Relaxed structures from a DFT study of these cases:
- bis(acetylacetonato)dicarbonylruthenium adsorbed on bare TiN(100)
- the reaction Ru(acac)2(CO)2 → C12H13O6Ru* + H* (by C-H scission, with the H going to the surface's N; Ru(acac)2(CO)2 = bis(acetylacetonato)dicarbonylruthenium) on bare TiN(100)
- the reaction Ru(acac)2(CO)2 → Ru(acac)(CO)2* + acac* (Ru(acac)2(CO)2 = bis(acetylacetonato)dicarbonylruthenium) on bare TiN(100)

They can include metastable forms and reference structures, such as a clean host or a free molecule. Learned potentials proposed many of the starting structures, and made any amorphous part.

A slab (C12H14N80O6RuTi80), relaxed in r2SCAN+rVV10 with the first 80 atoms held:
193
Lattice="13.3585 0 0 0 13.3585 0 0 0 30" pbc="T T F"
N 0 0 6
N 6.679 0 6
Ti 4.676 0.668 6
Ti 11.355 0.668 6
N 2.672 1.336 6
N 9.351 1.336 6
Ti 0.668 2.004 6
Ti 7.347 2.004 6
N 5.343 2.672 6
N 12.023 2.672 6
Ti 3.34 3.34 6
Ti 10.019 3.34 6
N 1.336 4.008 6
N 8.015 4.008 6
Ti 6.011 4.676 6
Ti 12.691 4.676 6
N 4.008 5.343 6
N 10.687 5.343 6
Ti 2.004 6.011 6
Ti 8.683 6.011 6
N 0 6.679 6
N 6.679 6.679 6
Ti 4.676 7.347 6
Ti 11.355 7.347 6
N 2.672 8.015 6
N 9.351 8.015 6
Ti 0.668 8.683 6
Ti 7.347 8.683 6
N 5.343 9.351 6
N 12.023 9.351 6
Ti 3.34 10.019 6
Ti 10.019 10.019 6
N 1.336 10.687 6
N 8.015 10.687 6
Ti 6.011 11.355 6
Ti 12.691 11.355 6
N 4.008 12.023 6
N 10.687 12.023 6
Ti 2.004 12.691 6
Ti 8.683 12.691 6
Ti 0 0 8.112
Ti 6.679 0 8.112
N 4.676 0.668 8.112
N 11.355 0.668 8.112
Ti 2.672 1.336 8.112
Ti 9.351 1.336 8.112
N 0.668 2.004 8.112
N 7.347 2.004 8.112
Ti 5.343 2.672 8.112
Ti 12.023 2.672 8.112
N 3.34 3.34 8.112
N 10.019 3.34 8.112
Ti 1.336 4.008 8.112
Ti 8.015 4.008 8.112
N 6.011 4.676 8.112
N 12.691 4.676 8.112
Ti 4.008 5.343 8.112
Ti 10.687 5.343 8.112
N 2.004 6.011 8.112
N 8.683 6.011 8.112
Ti 0 6.679 8.112
Ti 6.679 6.679 8.112
N 4.676 7.347 8.112
N 11.355 7.347 8.112
Ti 2.672 8.015 8.112
Ti 9.351 8.015 8.112
N 0.668 8.683 8.112
N 7.347 8.683 8.112
Ti 5.343 9.351 8.112
Ti 12.023 9.351 8.112
N 3.34 10.019 8.112
N 10.019 10.019 8.112
Ti 1.336 10.687 8.112
Ti 8.015 10.687 8.112
N 6.011 11.355 8.112
N 12.691 11.355 8.112
Ti 4.008 12.023 8.112
Ti 10.687 12.023 8.112
N 2.004 12.691 8.112
N 8.683 12.691 8.112
N 0.006 0.002 10.235
N 6.679 0.003 10.239
Ti 4.675 0.67 10.23
Ti 11.364 0.663 10.212
N 2.678 1.343 10.241
N 9.355 1.33 10.235
Ti 0.679 2.004 10.229
Ti 7.349 2.02 10.239
N 5.342 2.673 10.248
N 12.03 2.675 10.232
Ti 10.007 3.342 10.226
Ti 3.34 3.356 10.233
N 8.019 4.01 10.243
Ti 6.023 4.685 10.22
Ti 12.712 4.696 10.232
N 10.687 5.346 10.228
Ti 2.003 6.022 10.213
Ti 8.662 6.008 10.22
N 0.002 6.684 10.235
Ti 4.659 7.329 10.231
Ti 11.361 7.348 10.227
N 9.347 8.013 10.234
Ti 0.683 8.661 10.224
Ti 7.335 8.659 10.243
N 5.338 9.343 10.248
N 12.029 9.356 10.235
Ti 3.338 10.007 10.222
Ti 10.011 10.021 10.226
N 1.338 10.684 10.237
N 8.008 10.684 10.238
Ti 6.008 11.353 10.224
Ti 12.695 11.36 10.221
N 4.007 12.02 10.239
N 10.687 12.023 10.234
Ti 2.008 12.695 10.225
Ti 8.681 12.691 10.218
N 1.341 4.011 10.258
N 4.002 5.34 10.253
N 6.669 6.678 10.297
N 2.674 8.014 10.262
Ti 0 -0.001 12.233
Ti 6.682 0.014 12.237
Ti 2.675 1.342 12.238
Ti 9.37 1.313 12.231
Ti 12.028 2.654 12.22
N 5.995 4.655 12.226
Ti 10.782 5.315 12.209
Ti 9.384 8.115 12.215
Ti 5.342 9.361 12.245
Ti 12.031 9.369 12.226
Ti 1.339 10.686 12.229
Ti 8.002 10.704 12.234
Ti 4.012 12.028 12.232
Ti 10.686 12.013 12.231
Ti 5.351 2.683 12.283
N 3.329 3.317 12.33
Ti 8.048 3.891 12.318
Ti 1.315 4.033 12.31
N 12.699 4.671 12.337
N 1.993 6.002 12.275
Ti 13.347 6.722 12.32
N 0.651 8.716 12.33
N 4.673 0.667 12.396
N 11.363 0.662 12.38
N 0.671 2 12.392
N 7.36 1.981 12.401
N 10.053 3.328 12.364
Ti 3.969 5.312 12.37
N 8.742 6.022 12.407
Ti 6.536 6.659 12.441
N 4.664 7.348 12.386
N 11.347 7.357 12.369
Ti 2.665 8.008 12.402
N 7.345 8.678 12.396
N 3.338 10.035 12.359
N 10.02 10.037 12.4
N 6.007 11.355 12.386
N 12.697 11.361 12.385
N 2.006 12.692 12.384
N 8.684 12.688 12.383
H 8.533 6.094 13.409
O 2.403 7.817 14.336
O 4.029 5.069 14.421
O 6.728 6.007 14.38
C 6.969 4.754 14.697
H 12.188 3.874 14.768
C 8.27 4.265 14.768
O 1.188 4.94 14.841
C 0.105 7.01 14.849
C 4.564 3.967 14.92
H 9.096 4.957 14.879
H 11.286 5.424 14.884
C 0.081 5.627 14.896
H 2.666 2.968 15.006
C 5.914 3.773 14.956
H 12.532 7.53 15.064
H 8.436 3.272 15.168
C 12.18 4.875 15.199
C 1.374 7.723 15.255
H 4.068 1.941 15.445
H 6.259 2.843 15.393
H 0.572 9.704 15.373
C 3.633 2.941 15.508
Ru 2.734 6.256 15.755
C 1.136 9.002 16.008
H 12.12 4.765 16.287
H 2.082 9.468 16.28
H 3.453 3.158 16.564
C 3.878 7.345 16.665
H 0.552 8.825 16.911
C 2.306 5.44 17.337
O 4.578 8.051 17.251
O 2.002 4.956 18.344

A slab (C12H14N80O6RuTi80), relaxed in r2SCAN+rVV10 with the first 80 atoms held:
193
Lattice="13.3585 0 0 0 13.3585 0 0 0 30" pbc="T T F"
N 0 0 6
N 6.679 0 6
Ti 4.676 0.668 6
Ti 11.355 0.668 6
N 2.672 1.336 6
N 9.351 1.336 6
Ti 0.668 2.004 6
Ti 7.347 2.004 6
N 5.343 2.672 6
N 12.023 2.672 6
Ti 3.34 3.34 6
Ti 10.019 3.34 6
N 1.336 4.008 6
N 8.015 4.008 6
Ti 6.011 4.676 6
Ti 12.691 4.676 6
N 4.008 5.343 6
N 10.687 5.343 6
Ti 2.004 6.011 6
Ti 8.683 6.011 6
N 0 6.679 6
N 6.679 6.679 6
Ti 4.676 7.347 6
Ti 11.355 7.347 6
N 2.672 8.015 6
N 9.351 8.015 6
Ti 0.668 8.683 6
Ti 7.347 8.683 6
N 5.343 9.351 6
N 12.023 9.351 6
Ti 3.34 10.019 6
Ti 10.019 10.019 6
N 1.336 10.687 6
N 8.015 10.687 6
Ti 6.011 11.355 6
Ti 12.691 11.355 6
N 4.008 12.023 6
N 10.687 12.023 6
Ti 2.004 12.691 6
Ti 8.683 12.691 6
Ti 0 0 8.112
Ti 6.679 0 8.112
N 4.676 0.668 8.112
N 11.355 0.668 8.112
Ti 2.672 1.336 8.112
Ti 9.351 1.336 8.112
N 0.668 2.004 8.112
N 7.347 2.004 8.112
Ti 5.343 2.672 8.112
Ti 12.023 2.672 8.112
N 3.34 3.34 8.112
N 10.019 3.34 8.112
Ti 1.336 4.008 8.112
Ti 8.015 4.008 8.112
N 6.011 4.676 8.112
N 12.691 4.676 8.112
Ti 4.008 5.343 8.112
Ti 10.687 5.343 8.112
N 2.004 6.011 8.112
N 8.683 6.011 8.112
Ti 0 6.679 8.112
Ti 6.679 6.679 8.112
N 4.676 7.347 8.112
N 11.355 7.347 8.112
Ti 2.672 8.015 8.112
Ti 9.351 8.015 8.112
N 0.668 8.683 8.112
N 7.347 8.683 8.112
Ti 5.343 9.351 8.112
Ti 12.023 9.351 8.112
N 3.34 10.019 8.112
N 10.019 10.019 8.112
Ti 1.336 10.687 8.112
Ti 8.015 10.687 8.112
N 6.011 11.355 8.112
N 12.691 11.355 8.112
Ti 4.008 12.023 8.112
Ti 10.687 12.023 8.112
N 2.004 12.691 8.112
N 8.683 12.691 8.112
Ti 4.675 0.667 10.22
Ti 11.352 0.664 10.224
N 2.673 1.34 10.235
N 9.351 1.339 10.234
Ti 0.666 1.999 10.223
Ti 7.351 2.011 10.22
N 5.346 2.679 10.236
N 12.027 2.676 10.237
Ti 10.026 3.337 10.224
Ti 3.345 3.354 10.221
N 1.339 4.012 10.238
N 8.015 4.013 10.238
Ti 6.005 4.707 10.219
Ti 12.702 4.694 10.223
N 10.684 5.345 10.24
Ti 2.01 6.032 10.233
Ti 8.661 6.021 10.224
Ti 11.379 7.339 10.225
N 9.348 8.015 10.241
Ti 0.669 8.664 10.229
Ti 7.306 8.667 10.246
N 5.339 9.345 10.226
N 12.022 9.349 10.238
Ti 3.36 9.993 10.249
Ti 10.016 10.017 10.226
N 1.339 10.68 10.238
N 8.012 10.681 10.245
Ti 6.005 11.329 10.247
Ti 12.686 11.357 10.22
N 4.007 12.017 10.239
N 10.684 12.02 10.236
Ti 2.003 12.69 10.221
Ti 8.684 12.697 10.224
N -0.001 13.357 10.234
N 6.679 13.357 10.235
N 4.005 5.35 10.262
N 0.005 6.676 10.262
N 6.675 6.681 10.287
Ti 4.687 7.352 10.266
N 2.68 8.015 10.269
Ti 0 0 12.232
Ti 6.681 0.002 12.229
Ti 2.669 1.335 12.227
Ti 9.35 1.336 12.233
Ti 5.345 2.662 12.222
Ti 12.022 2.666 12.23
Ti 1.333 4.006 12.229
Ti 8.023 4.008 12.228
Ti 10.702 5.342 12.229
Ti 9.34 8.015 12.229
Ti 12.023 9.352 12.235
Ti 1.33 10.698 12.228
Ti 8.031 10.702 12.236
Ti 4.002 12.04 12.23
Ti 10.689 12.025 12.234
N 6.024 4.649 12.312
N 1.998 5.998 12.324
N 4.665 7.347 12.341
N 0.657 8.693 12.323
N 7.38 8.684 12.35
N 3.312 10.043 12.348
N 4.676 0.672 12.387
N 11.356 0.668 12.389
N 0.668 2.002 12.386
N 7.349 2.007 12.384
N 3.336 3.318 12.354
N 10.023 3.34 12.387
N 12.688 4.656 12.355
Ti 4.002 5.332 12.374
N 8.7 6.005 12.358
Ti 0.012 6.673 12.392
N 11.343 7.352 12.361
Ti 2.641 8.032 12.363
Ti 5.345 9.364 12.35
N 10.019 10.021 12.39
N 6.021 11.39 12.363
N 12.688 11.357 12.386
N 2 12.695 12.389
N 8.685 12.695 12.389
Ti 6.676 6.661 12.53
O 4.046 5.356 14.371
O 6.6 6.592 14.403
O 0.016 6.668 14.443
C 5.536 9.734 14.48
O 2.535 8.145 14.561
H 3.003 10.699 14.776
C 1.741 9.027 15.139
H 10.93 7.169 15.17
C 13.006 7.628 15.19
C 0.4 8.801 15.419
O 5.793 10.236 15.477
C 4.241 5.061 15.646
Ru 4.062 7.144 15.633
C 2.368 10.314 15.578
C 6.187 6.654 15.666
H 3.636 3.04 15.9
C 11.694 7.452 15.9
H 1.62 11.057 15.851
H 2.32 4.222 15.978
H 13.267 9.579 15.991
H 7.38 8.374 16.131
C 3.355 4.034 16.268
C 5.386 5.625 16.287
H 11.378 8.338 16.446
H 3.023 10.147 16.438
H 11.787 6.618 16.602
H 8.086 6.832 16.616
C 7.15 7.399 16.558
C 4.008 7.994 17.216
H 3.438 4.04 17.353
H 5.49 5.458 17.354
H 6.755 7.539 17.563
O 3.991 8.458 18.286

A slab (C12H14N80O6RuTi80), relaxed in r2SCAN+rVV10 with the first 80 atoms held:
193
Lattice="13.3585 0 0 0 13.3585 0 0 0 30" pbc="T T F"
N 0 0 6
N 6.679 0 6
Ti 4.676 0.668 6
Ti 11.355 0.668 6
N 2.672 1.336 6
N 9.351 1.336 6
Ti 0.668 2.004 6
Ti 7.347 2.004 6
N 5.343 2.672 6
N 12.023 2.672 6
Ti 3.34 3.34 6
Ti 10.019 3.34 6
N 1.336 4.008 6
N 8.015 4.008 6
Ti 6.011 4.676 6
Ti 12.691 4.676 6
N 4.008 5.343 6
N 10.687 5.343 6
Ti 2.004 6.011 6
Ti 8.683 6.011 6
N 0 6.679 6
N 6.679 6.679 6
Ti 4.676 7.347 6
Ti 11.355 7.347 6
N 2.672 8.015 6
N 9.351 8.015 6
Ti 0.668 8.683 6
Ti 7.347 8.683 6
N 5.343 9.351 6
N 12.023 9.351 6
Ti 3.34 10.019 6
Ti 10.019 10.019 6
N 1.336 10.687 6
N 8.015 10.687 6
Ti 6.011 11.355 6
Ti 12.691 11.355 6
N 4.008 12.023 6
N 10.687 12.023 6
Ti 2.004 12.691 6
Ti 8.683 12.691 6
Ti 0 0 8.112
Ti 6.679 0 8.112
N 4.676 0.668 8.112
N 11.355 0.668 8.112
Ti 2.672 1.336 8.112
Ti 9.351 1.336 8.112
N 0.668 2.004 8.112
N 7.347 2.004 8.112
Ti 5.343 2.672 8.112
Ti 12.023 2.672 8.112
N 3.34 3.34 8.112
N 10.019 3.34 8.112
Ti 1.336 4.008 8.112
Ti 8.015 4.008 8.112
N 6.011 4.676 8.112
N 12.691 4.676 8.112
Ti 4.008 5.343 8.112
Ti 10.687 5.343 8.112
N 2.004 6.011 8.112
N 8.683 6.011 8.112
Ti 0 6.679 8.112
Ti 6.679 6.679 8.112
N 4.676 7.347 8.112
N 11.355 7.347 8.112
Ti 2.672 8.015 8.112
Ti 9.351 8.015 8.112
N 0.668 8.683 8.112
N 7.347 8.683 8.112
Ti 5.343 9.351 8.112
Ti 12.023 9.351 8.112
N 3.34 10.019 8.112
N 10.019 10.019 8.112
Ti 1.336 10.687 8.112
Ti 8.015 10.687 8.112
N 6.011 11.355 8.112
N 12.691 11.355 8.112
Ti 4.008 12.023 8.112
Ti 10.687 12.023 8.112
N 2.004 12.691 8.112
N 8.683 12.691 8.112
Ti 4.652 0.671 10.225
Ti 11.37 0.651 10.231
N 9.357 1.337 10.24
Ti 0.684 1.975 10.232
Ti 7.343 2 10.222
N 5.343 2.67 10.236
N 12.027 2.669 10.242
Ti 3.337 3.318 10.223
Ti 10.017 3.352 10.232
N 1.332 4.004 10.241
N 8.013 4.009 10.238
Ti 6.011 4.677 10.225
N 4.003 5.34 10.238
Ti 1.996 6.016 10.232
N 6.685 6.677 10.237
Ti 11.354 7.341 10.217
Ti 4.677 7.353 10.217
N 2.667 8.017 10.237
Ti 0.65 8.677 10.224
Ti 7.356 8.677 10.234
N 5.344 9.352 10.236
N 12.024 9.355 10.233
Ti 3.331 10.022 10.231
Ti 10.032 10.01 10.225
N 8.02 10.684 10.237
Ti 6.013 11.351 10.222
Ti 12.699 11.372 10.234
N 4.002 12.022 10.242
N 10.689 12.02 10.246
Ti 1.988 12.707 10.235
Ti 8.693 12.687 10.225
N 6.675 13.356 10.237
N -0.001 0.001 10.272
N 2.671 1.335 10.264
Ti 12.675 4.698 10.252
N 10.687 5.341 10.255
Ti 8.71 6.018 10.25
N 13.357 6.682 10.257
N 9.356 8.017 10.257
N 1.335 10.689 10.251
Ti 9.344 1.338 12.23
Ti 5.341 2.668 12.231
Ti 12.021 2.665 12.225
Ti 1.338 4.011 12.228
Ti 8.006 4.004 12.231
Ti 4.01 5.346 12.228
Ti 6.681 6.679 12.233
Ti 2.673 8.01 12.23
Ti 5.34 9.349 12.232
Ti 8.01 10.683 12.23
Ti 4.012 12.02 12.235
Ti 6.683 13.356 12.227
N 0.66 2.023 12.333
N 12.712 4.644 12.34
N 8.648 6 12.342
Ti 13.35 6.697 12.334
N 11.352 7.338 12.26
Ti 9.368 8.025 12.333
N 0.687 8.678 12.318
Ti 12.03 9.373 12.304
N 10 10.023 12.312
Ti 1.347 10.681 12.288
N 12.689 11.353 12.334
Ti 10.676 12.029 12.287
N 2.018 12.673 12.336
N 4.694 0.66 12.354
N 11.334 0.678 12.363
Ti 2.677 1.32 12.412
N 7.343 2 12.389
N 10.015 3.335 12.401
N 3.347 3.359 12.356
N 6.008 4.673 12.389
Ti 10.688 5.348 12.354
N 2.007 6.011 12.394
N 4.677 7.346 12.385
N 7.346 8.683 12.393
N 3.349 10.013 12.382
N 6.011 11.353 12.385
N 8.674 12.692 12.378
Ti 0.01 13.35 12.428
O 0.037 0.101 14.418
O 2.663 1.335 14.397
O 12.814 6.98 14.579
O 9.96 7.916 14.578
O 1.084 10.375 14.733
O 10.635 11.598 14.698
H 0.684 4.764 14.77
H 7.66 6.865 14.768
C 10.804 5.679 14.93
C 12.201 5.852 14.863
C 9.784 6.647 14.867
Ru 11.863 8.896 14.87
C 0.093 9.769 14.896
C 11.088 10.528 14.876
H 12.629 3.755 15.18
H 8.199 5.217 15.204
H 10.483 4.697 15.262
C 13.087 4.737 15.307
C 8.408 6.282 15.317
C 13.33 0.726 15.519
C 2.254 1.776 15.513
H 11.204 0.775 15.622
H 3.506 3.489 15.633
C 0.995 1.517 16.064
C 12.047 0.584 16.29
C 3.23 2.64 16.265
H 4.145 2.071 16.449
H 13.323 4.865 16.37
H 8.295 6.545 16.375
H 11.938 12.91 16.629
H 0.791 1.965 17.028
H 12.003 1.248 17.151
H 2.836 3.004 17.212

A slab (C12H14N80O6RuTi80, net moment 0.6 μB), relaxed in r2SCAN+rVV10 with the first 80 atoms held:
193
Lattice="13.3585 0 0 0 13.3585 0 0 0 30" pbc="T T F"
N 0 0 6
N 6.679 0 6
Ti 4.676 0.668 6
Ti 11.355 0.668 6
N 2.672 1.336 6
N 9.351 1.336 6
Ti 0.668 2.004 6
Ti 7.347 2.004 6
N 5.343 2.672 6
N 12.023 2.672 6
Ti 3.34 3.34 6
Ti 10.019 3.34 6
N 1.336 4.008 6
N 8.015 4.008 6
Ti 6.011 4.676 6
Ti 12.691 4.676 6
N 4.008 5.343 6
N 10.687 5.343 6
Ti 2.004 6.011 6
Ti 8.683 6.011 6
N 0 6.679 6
N 6.679 6.679 6
Ti 4.676 7.347 6
Ti 11.355 7.347 6
N 2.672 8.015 6
N 9.351 8.015 6
Ti 0.668 8.683 6
Ti 7.347 8.683 6
N 5.343 9.351 6
N 12.023 9.351 6
Ti 3.34 10.019 6
Ti 10.019 10.019 6
N 1.336 10.687 6
N 8.015 10.687 6
Ti 6.011 11.355 6
Ti 12.691 11.355 6
N 4.008 12.023 6
N 10.687 12.023 6
Ti 2.004 12.691 6
Ti 8.683 12.691 6
Ti 0 0 8.112
Ti 6.679 0 8.112
N 4.676 0.668 8.112
N 11.355 0.668 8.112
Ti 2.672 1.336 8.112
Ti 9.351 1.336 8.112
N 0.668 2.004 8.112
N 7.347 2.004 8.112
Ti 5.343 2.672 8.112
Ti 12.023 2.672 8.112
N 3.34 3.34 8.112
N 10.019 3.34 8.112
Ti 1.336 4.008 8.112
Ti 8.015 4.008 8.112
N 6.011 4.676 8.112
N 12.691 4.676 8.112
Ti 4.008 5.343 8.112
Ti 10.687 5.343 8.112
N 2.004 6.011 8.112
N 8.683 6.011 8.112
Ti 0 6.679 8.112
Ti 6.679 6.679 8.112
N 4.676 7.347 8.112
N 11.355 7.347 8.112
Ti 2.672 8.015 8.112
Ti 9.351 8.015 8.112
N 0.668 8.683 8.112
N 7.347 8.683 8.112
Ti 5.343 9.351 8.112
Ti 12.023 9.351 8.112
N 3.34 10.019 8.112
N 10.019 10.019 8.112
Ti 1.336 10.687 8.112
Ti 8.015 10.687 8.112
N 6.011 11.355 8.112
N 12.691 11.355 8.112
Ti 4.008 12.023 8.112
Ti 10.687 12.023 8.112
N 2.004 12.691 8.112
N 8.683 12.691 8.112
Ti 4.651 0.672 10.225
Ti 11.371 0.651 10.233
N 9.356 1.336 10.24
Ti 0.683 1.976 10.233
Ti 7.343 2 10.222
N 5.342 2.671 10.237
N 12.027 2.671 10.243
Ti 3.335 3.32 10.225
Ti 10.016 3.349 10.233
N 1.332 4.005 10.241
N 8.014 4.009 10.238
Ti 6.012 4.678 10.226
Ti 12.68 4.698 10.242
N 4.004 5.341 10.238
Ti 1.995 6.017 10.231
Ti 8.705 6.02 10.241
N 6.685 6.678 10.237
Ti 11.354 7.342 10.217
Ti 4.679 7.353 10.22
N 2.668 8.017 10.237
Ti 0.65 8.676 10.222
Ti 7.357 8.676 10.232
N 5.344 9.352 10.236
N 12.024 9.355 10.233
Ti 3.331 10.022 10.231
Ti 10.031 10.008 10.224
N 8.02 10.684 10.237
Ti 6.013 11.351 10.223
Ti 12.699 11.372 10.234
N 4.002 12.023 10.242
N 10.689 12.019 10.247
Ti 1.988 12.707 10.236
Ti 8.694 12.687 10.226
N 6.675 13.356 10.237
N -0.001 0.001 10.272
N 2.67 1.335 10.265
N 10.687 5.34 10.255
N 13.357 6.681 10.258
N 9.356 8.017 10.259
N 1.335 10.689 10.251
Ti 9.345 1.339 12.231
Ti 5.341 2.669 12.232
Ti 12.02 2.666 12.227
Ti 1.336 4.015 12.23
Ti 8.007 4.003 12.232
Ti 4.012 5.347 12.228
Ti 6.684 6.68 12.234
N 11.351 7.334 12.245
Ti 2.673 8.01 12.231
Ti 5.339 9.349 12.232
Ti 8.01 10.682 12.23
Ti 4.012 12.021 12.235
Ti 6.683 13.356 12.227
N 0.659 2.026 12.334
N 12.705 4.653 12.34
Ti 10.684 5.338 12.337
N 8.658 6.002 12.34
Ti 13.349 6.699 12.349
Ti 9.37 8.025 12.349
N 0.686 8.678 12.316
Ti 12.03 9.372 12.303
N 10 10.022 12.309
Ti 1.347 10.68 12.289
N 12.689 11.352 12.333
Ti 10.675 12.028 12.289
N 2.018 12.674 12.336
N 4.694 0.661 12.354
N 11.334 0.678 12.365
Ti 2.676 1.323 12.413
N 7.343 2 12.389
N 10.014 3.334 12.4
N 3.347 3.36 12.357
N 6.009 4.674 12.39
N 2.006 6.013 12.393
N 4.678 7.346 12.385
N 7.347 8.683 12.391
N 3.349 10.014 12.381
N 6.011 11.353 12.385
N 8.673 12.691 12.377
Ti 0.009 13.35 12.431
O 0.037 0.092 14.417
O 2.657 1.339 14.396
O 12.812 6.967 14.532
O 9.951 7.91 14.526
O 1.078 10.361 14.734
O 10.633 11.583 14.688
H 0.655 4.723 14.758
H 7.652 6.844 14.762
C 12.197 5.848 14.895
C 9.777 6.647 14.894
Ru 11.858 8.88 14.864
C 0.089 9.751 14.896
C 11.082 10.512 14.873
C 10.801 5.687 14.98
H 12.616 3.769 15.315
H 8.198 5.236 15.315
H 10.482 4.719 15.355
C 13.094 4.749 15.356
C 8.4 6.308 15.359
C 13.339 0.694 15.532
C 2.247 1.777 15.513
H 3.469 3.512 15.62
H 11.213 0.677 15.676
C 0.997 1.497 16.072
C 12.075 0.509 16.325
C 3.212 2.659 16.257
H 4.139 2.109 16.436
H 0.048 4.931 16.392
H 8.264 6.642 16.394
H 12.007 12.83 16.66
H 0.795 1.935 17.041
H 12.029 1.165 17.192
H 2.817 3.02 17.205

A slab (C12H14N80O6RuTi80), relaxed in r2SCAN+rVV10 with the first 80 atoms held:
193
Lattice="13.3585 0 0 0 13.3585 0 0 0 30" pbc="T T F"
N 0 0 6
N 6.679 0 6
Ti 4.676 0.668 6
Ti 11.355 0.668 6
N 2.672 1.336 6
N 9.351 1.336 6
Ti 0.668 2.004 6
Ti 7.347 2.004 6
N 5.343 2.672 6
N 12.023 2.672 6
Ti 3.34 3.34 6
Ti 10.019 3.34 6
N 1.336 4.008 6
N 8.015 4.008 6
Ti 6.011 4.676 6
Ti 12.691 4.676 6
N 4.008 5.343 6
N 10.687 5.343 6
Ti 2.004 6.011 6
Ti 8.683 6.011 6
N 0 6.679 6
N 6.679 6.679 6
Ti 4.676 7.347 6
Ti 11.355 7.347 6
N 2.672 8.015 6
N 9.351 8.015 6
Ti 0.668 8.683 6
Ti 7.347 8.683 6
N 5.343 9.351 6
N 12.023 9.351 6
Ti 3.34 10.019 6
Ti 10.019 10.019 6
N 1.336 10.687 6
N 8.015 10.687 6
Ti 6.011 11.355 6
Ti 12.691 11.355 6
N 4.008 12.023 6
N 10.687 12.023 6
Ti 2.004 12.691 6
Ti 8.683 12.691 6
Ti 0 0 8.112
Ti 6.679 0 8.112
N 4.676 0.668 8.112
N 11.355 0.668 8.112
Ti 2.672 1.336 8.112
Ti 9.351 1.336 8.112
N 0.668 2.004 8.112
N 7.347 2.004 8.112
Ti 5.343 2.672 8.112
Ti 12.023 2.672 8.112
N 3.34 3.34 8.112
N 10.019 3.34 8.112
Ti 1.336 4.008 8.112
Ti 8.015 4.008 8.112
N 6.011 4.676 8.112
N 12.691 4.676 8.112
Ti 4.008 5.343 8.112
Ti 10.687 5.343 8.112
N 2.004 6.011 8.112
N 8.683 6.011 8.112
Ti 0 6.679 8.112
Ti 6.679 6.679 8.112
N 4.676 7.347 8.112
N 11.355 7.347 8.112
Ti 2.672 8.015 8.112
Ti 9.351 8.015 8.112
N 0.668 8.683 8.112
N 7.347 8.683 8.112
Ti 5.343 9.351 8.112
Ti 12.023 9.351 8.112
N 3.34 10.019 8.112
N 10.019 10.019 8.112
Ti 1.336 10.687 8.112
Ti 8.015 10.687 8.112
N 6.011 11.355 8.112
N 12.691 11.355 8.112
Ti 4.008 12.023 8.112
Ti 10.687 12.023 8.112
N 2.004 12.691 8.112
N 8.683 12.691 8.112
N 6.679 -0.001 10.237
Ti 4.675 0.67 10.222
Ti 11.354 0.662 10.223
N 2.674 1.342 10.237
N 9.351 1.337 10.236
Ti 0.667 1.999 10.225
Ti 7.346 2.005 10.223
N 5.345 2.678 10.238
N 12.027 2.674 10.237
Ti 10.025 3.336 10.224
Ti 3.35 3.358 10.235
N 1.341 4.012 10.24
N 8.015 4.009 10.235
Ti 6.004 4.699 10.223
Ti 12.703 4.693 10.216
N 10.684 5.343 10.238
Ti 2.005 6.031 10.238
Ti 8.664 6.018 10.225
Ti 11.377 7.337 10.231
N 9.351 8.013 10.24
Ti 0.672 8.66 10.219
Ti 7.325 8.668 10.231
N 12.022 9.349 10.239
Ti 3.347 10.002 10.227
Ti 10.011 10.019 10.223
N 1.336 10.683 10.236
N 8.012 10.682 10.238
Ti 6.011 11.348 10.229
Ti 12.686 11.357 10.226
N 4.008 12.019 10.238
N 10.684 12.019 10.236
Ti 2.005 12.694 10.222
Ti 8.686 12.693 10.226
N 0 13.357 10.235
N 4.002 5.351 10.266
N 0.005 6.677 10.269
N 6.675 6.681 10.266
Ti 4.673 7.343 10.256
N 2.674 8.018 10.263
N 5.341 9.348 10.252
Ti -0.001 0.002 12.233
Ti 6.68 0.001 12.233
Ti 2.673 1.332 12.23
Ti 9.351 1.334 12.233
Ti 5.351 2.671 12.233
Ti 12.021 2.664 12.228
Ti 1.338 4.002 12.228
Ti 8.023 3.997 12.225
Ti 10.692 5.339 12.226
Ti 9.347 8.012 12.23
Ti 12.019 9.348 12.229
Ti 1.332 10.705 12.222
Ti 8.018 10.691 12.232
Ti 4.01 12.028 12.229
Ti 10.687 12.022 12.234
N 6.018 4.658 12.312
N 12.685 4.652 12.341
N 2.007 5.994 12.323
N 8.704 5.998 12.349
N 0.639 8.709 12.309
Ti 5.356 9.358 12.3
N 3.336 10.049 12.341
N 4.678 0.67 12.39
N 11.355 0.665 12.389
N 0.668 2.002 12.393
N 7.35 2.003 12.387
N 3.34 3.325 12.371
N 10.022 3.336 12.391
Ti 4.006 5.35 12.374
Ti 6.672 6.675 12.391
Ti 13.355 6.667 12.419
N 11.34 7.348 12.377
N 4.671 7.36 12.352
Ti 2.64 8.041 12.37
N 7.361 8.689 12.357
N 10.016 10.019 12.385
N 6.016 11.368 12.372
N 12.688 11.356 12.39
N 2.004 12.694 12.391
N 8.683 12.691 12.389
O 2.387 8.134 14.348
O 6.741 6.468 14.425
O 0.128 6.573 14.408
O 4.086 5.349 14.508
O 5.516 9.365 14.707
H 3.173 2.979 15.043
C 4.697 4.448 15.216
C 6.97 5.504 15.217
H 9.082 5.779 15.225
C 4.94 8.479 15.22
C 6.061 4.464 15.509
H 0.884 10.241 15.549
C 0.57 6.381 15.581
C 2.023 8.438 15.615
H 2.649 10.476 15.553
H 0.545 4.256 15.678
Ru 3.689 7.281 15.742
C 3.811 3.403 15.824
C 8.289 5.54 15.938
C 1.834 9.877 15.964
H 6.415 3.691 16.179
H 12.419 5.016 16.229
H 4.366 2.612 16.326
C 0.149 5.102 16.25
C 1.388 7.3 16.268
H 3.148 3.889 16.549
H 8.514 4.61 16.458
H 8.262 6.352 16.671
H 1.8 10.012 17.045
H 0.508 5.031 17.276
C 4.467 7.004 17.395
H 1.351 7.286 17.352
O 4.954 6.881 18.438
